First-principles data

[harmonic transition-state theory on optB88-vdW//rev-vdW-DF2] reaction Ru(tmm)(CO)3* → Ru(CH2C(CH)CH2)(CO)3* + H* on Ru(10-15) precovered with 11.8 H per nm², 1.69 nm² cell, tmm: trimethylenemethane (remark: the same calculation in rev-vdW-DF2 missed its lab check on clean surfaces' barriers; may be too fast, as any rise to the separated fragments isn't counted): log10 of the reaction probability per collision from the gas (300 °C, if the layer doesn't block it) = 0.0
[harmonic transition-state theory on optB88-vdW//rev-vdW-DF2] dissociation of adsorbed IrF6 into adsorbed IrF5 and F on F-precovered Ir(211) (11.0 F atoms per nm²), simulation cell of 1.09 nm² in the surface plane (remark: the same calculation in rev-vdW-DF2 missed its lab check on clean surfaces' barriers; the barrier may be too high, as the path starts above the reactants' lowest state; the layer rearranges into a higher form than its reference, and a lower one may exist; a lower path, on which other bonds change too, may exist; may be too fast, as any rise to the separated fragments isn't counted): log10 of the reaction probability per collision from the gas (300 °C, if the layer doesn't block it) = -6.4
[harmonic transition-state theory on RPBE//rev-vdW-DF2] reaction Rh(EtCp)(cod)* → Rh(cyclo[CH2CH2CHCHCH2CHCHCH])(EtCp)* + H* on Rh(111) precovered with 10.2 H per nm², 1.57 nm² cell, cod: 1,5-cyclooctadiene (remark: any barrier to entering the layer is left out; may be too fast, as any rise to the separated fragments isn't counted): log10 of the reaction probability per collision from the gas (300 °C, if the layer doesn't block it) = -15.6
[harmonic transition-state theory on r2SCAN+rVV10//rev-vdW-DF2] the reaction N2O* → NO* + N* on Mo(110) precovered with 4.5 N(CH3)2 per nm², 1.12 nm² cell (remark: the same calculation in rev-vdW-DF2 missed its lab check on clean surfaces' barriers; the layer rearranges into a higher form than its reference, and a lower one may exist; any barrier to entering the layer is left out; no saddle, as the path falls straight to the products): log10 of the reaction probability per collision from the gas (300 °C, if the layer doesn't block it) = 0.0
[harmonic transition-state theory on optB88-vdW//rev-vdW-DF2] the reaction Si2H6* → SiH3SiH2* + H* on Si-terminated C54-TiSi2(111) precovered with 10.3 CH3 per nm², 1.36 nm² cell (remark: the same calculation in rev-vdW-DF2 missed its lab check on clean surfaces' barriers; the layer has a lower arrangement that the search missed; the surface itself rearranges; counts from the reactant's rearranged layer; may include a further rebuilding of the surface; the barrier may be too low, as DFT didn't follow the whole path): log10 of the reaction probability per collision from the gas (300 °C, if the layer doesn't block it) = -19.2
[harmonic transition-state theory on RPBE//rev-vdW-DF2] decomposition of CoH(PF3)4* to Co(PF3)4* + H* over Co/Si-terminated CoSi(100) in the presence of coadsorbed PF3 (2.6 nm⁻²), simulation cell of 1.56 nm² in the surface plane (remark: may be too fast, as any rise to the separated fragments isn't counted): log10 of the reaction probability per collision from the gas (300 °C, if the layer doesn't block it) = -18.7